DFT results

- Mo (space group Im-3m, cubic), tungsten atoms randomly occupying molybdenum lattice sites, 12.0 defects per 100 lattice sites: DFT (PBEsol) typical W–W nearest-neighbor distance 2.92 Å, typical interatomic distance from tungsten to the closest molybdenum atom 2.70 Å, typical Mo–Mo nearest-neighbor distance 2.70 Å